- CuMnP$_{2}$Y (space group I$\bar{4}$m2): PBEsol (remark: not the ground state) computed E$_{g}$ 0.00 eV
- CoRu$_{5}$ (space group Amm2): HSE06 density of states N(E) averaged over approximately E$_{F}$ ± 0.2 eV 0.570 states/eV per atom, spin polarization P close to the Fermi level -1.32 %, largest on-site spin moment 2.113 μ_B